{"formula": "Nb (niobium)", "sg": "Im-3m, cubic", "case": "rhenium substitutional", "xc": "RPBE + defect scattering theory", "residual resistivity increase per at.% of defects, dilute limit [μΩ cm per at.%]": 1.02}